First-principles data

HSE06 on r2SCAN geometries predicts that a Zn atom (bonded to 4 O; 3.83 Å from the defect) at an O vacancy holding one H (charge -1; as H on metal; the missing O was bonded to 2 In and 2 Zn; nearest metals Zn at 2.1 Å, In at 2.2 Å, In at 2.3 Å, Zn at 2.3 Å and Ga at 3.4 Å) in amorphous InGaZnO4 of low density (5.24 g/cm³) (remark: such values missed their lab check; a learned potential made the glass; it may ionize in a larger cell; metals trap two of the electrons, and in HSE06 such forms are almost never as stable as charge +1) has a ⁶⁷Zn quadrupole coupling C_Q (eQV_zz/h) of -34.8 MHz.